Computed values

We ran HSE06 hybrid DFT on Mo on Al's site in wurtzite AlN [P63mc] (charge +2, spin 1/2, about Cs symmetry, nucleus: Al with 4 N at 1.86 to 1.94 Å, 3.21 Å from the atom with the most spin, mean of 2 alike) (remark: the isotropic part lacks core polarization) and found that its ²⁷Al isotropic hyperfine coupling constant is 18.0 MHz and its ²⁷Al anisotropic hyperfine constant b (A∥ = a + 2b) is 1.88 MHz.